Simulation summary

* Mg4Zr3TiO12 (P-1): HSE06 hybrid DFT (remark: doubtful: the cell and its end members may not have kept one structure) MgTiO₃–MgZrO₃ mixing energy (Pnma endmembers as reference) 9.860 meV per atom